Calculated properties

Ni6AuZn5 (P2/m); r²SCAN; lightness (L*): 79; CIELAB a*: 0.00; color parameter b*: 11; CIELAB chroma C*: 11